Within GGA-PBE, the Ti-Nb-Ru compound TiNb3Ru4 (Cmmm) is found to have a density of states within about 0.2 eV of the Fermi energy of 1.044 states/eV per atom. the Ni-Fe compound NiFe2 (Fm-3m) was studied in LAK, where its density of states within about 0.2 eV of the Fermi energy equals 0.646 states/eV per atom, its spin polarization near EF equals -60.30 % and its maximum atom-resolved spin moment equals 3.195 μ_B.